First-principles data

Q: What does DFT (r2SCAN) give for orthorhombic BaNi2Ge [Pmmn]?
A: The ρλ along the worst axis is 92.3 ×10⁻¹⁶ Ω m².

Q: What does DFT (r2SCAN) give for orthorhombic Sr3Mg3Zn8 [Immm]?
A: The ρλ along the worst axis is 23.3 ×10⁻¹⁶ Ω m².